Crystal & Case & Theory & Remark & Electronic energy of the quartet relative to the doublet [eV] \\
\hline
gaseous Ti(NMe2)2⁻ & doublet, anion of: bis(dimethylamido)titanium & B2GP-PLYP-D3(BJ)//ωB97X-D3(BJ) & spin-contaminated & 0.32 \\
gaseous Mo(NH2)4⁻ & doublet, anion of: tetraamidomolybdenum & PBE0-D3(BJ)//ωB97X-D3(BJ) & a ground state's spin is unsure & 0.01 \\
gaseous Fe(C4H6)(CO)3⁺ & doublet, cation of: (butadiene)tricarbonyliron & ωB97M-V//ωB97X-D3(BJ) & - & 0.33 \\
gaseous TiCl(NH2)⁻ & doublet, anion of: amidochlorotitanium & B2GP-PLYP-D3(BJ)//ωB97X-D3(BJ) & spin-contaminated & 0.15 \\
gaseous Co(allyl)(CO)⁺ & doublet, cation of: (allyl)(carbonyl)cobalt & ωB97M-V//ωB97X-D3(BJ) & spin-contaminated & 0.36 \\
gaseous Zr(NH2) & name: amidozirconium & ωB97M-V//ωB97X-D3(BJ) & a ground state's spin is unsure & 0.29 \\
gaseous W(O)H2⁻ & doublet, anion of: dihydridooxotungsten & B2GP-PLYP-D3(BJ)//ωB97X-D3(BJ) & a ground state's spin is unsure & 0.20 \\
gaseous MoCp(OH)2 & name: (cyclopentadienyl)dihydroxomolybdenum & PBE0-D3(BJ)//ωB97X-D3(BJ) & a ground state's spin is unsure & -0.10 \\
gaseous NiF(dmap)⁺ & doublet, cation of: (1-dimethylamino-2-propoxo)fluoronickel & r2SCAN-D4//ωB97X-D3(BJ) & - & 0.88 \\
gaseous Fe(CO)3⁻ & doublet, anion of: tricarbonyliron & r2SCAN-D4//ωB97X-D3(BJ) & a ground state's spin is unsure & 0.40 \\
gaseous NiCl2(SMe2)⁺ & doublet, cation of: dichloro(dimethyl sulfide)nickel & PBE0-D3(BJ)//ωB97X-D3(BJ) & a ground state's spin is unsure & 0.25 \\
gaseous CoMe(CO)2⁺ & doublet, cation of: dicarbonyl(methyl)cobalt & PBE0-D3(BJ)//ωB97X-D3(BJ) & a ground state's spin is unsure & 0.07 \\
gaseous RhCl2(NH2)⁻ & doublet, anion of: amidodichlororhodium & ωB97M-V//ωB97X-D3(BJ) & - & 0.53 \\
gaseous RhCl2(OH)⁺ & doublet, cation of: dichloro(hydroxo)rhodium & ωB97M-V//ωB97X-D3(BJ) & - & 0.27 \\
gaseous Ru(C2H4)⁻ & doublet, anion of: (ethylene)ruthenium & B2GP-PLYP-D3(BJ)//ωB97X-D3(BJ) & - & 0.13 \\
gaseous WF4⁻ & doublet, anion of: tungsten tetrafluoride & ωB97M-V//ωB97X-D3(BJ) & - & 0.22 \\
gaseous ReOCl⁻ & doublet, anion of: chlorooxorhenium & ωB97M-V//ωB97X-D3(BJ) & - & 0.25 \\
gaseous RhF2Cl⁻ & doublet, anion of: chlorodifluororhodium & PBE0-D3(BJ)//ωB97X-D3(BJ) & a ground state's spin is unsure & 0.06 \\
gaseous MoCp2Me2⁻ & doublet, anion of: bis(cyclopentadienyl)dimethylmolybdenum & r2SCAN-D4//ωB97X-D3(BJ) & - & 0.18 \\
gaseous ZrCl2⁻ & doublet, anion of: zirconium dichloride & r2SCAN-D4//ωB97X-D3(BJ) & - & 0.04 \\
gaseous TaEtCl2⁻ & doublet, anion of: dichloro(ethyl)tantalum & r2SCAN-D4//ωB97X-D3(BJ) & a ground state's spin is unsure & -0.05 \\
gaseous Ti(SH)2⁻ & doublet, anion of: bis(sulfanyl)titanium & B2GP-PLYP-D3(BJ)//ωB97X-D3(BJ) & a ground state's spin is unsure; spin-contaminated & 0.09 \\
gaseous IrMeCl & name: chloro(methyl)iridium & r2SCAN-D4//ωB97X-D3(BJ) & a ground state's spin is unsure & 0.06 \\
gaseous Ru(Me-amd)(CO) & name: carbonyl(N,N'-dimethylacetamidinato)ruthenium & PBE0-D3(BJ)//ωB97X-D3(BJ) & - & 0.33 \\